DFT results

With r²SCAN, we obtain for PrPd₄Ag (space group F-43m) a V/N of 18 A^3/atom.